First-principles data

When TmAg₄Ga in #186 is calculated with DFT (r2SCAN), the heat of formation is -0.23 eV/atom. We ran DFT (r2SCAN) on LiCo₅ in #65 and found that its heat of formation is 0.07 eV/atom. We ran DFT (PBE) on Heusler Co₂FeIn in #225 and found that its heat of formation is 0.08 eV/atom. We ran DFT (r2SCAN) on CaVHO2 in P4/mmm and found that its heat of formation is -2.25 eV/atom.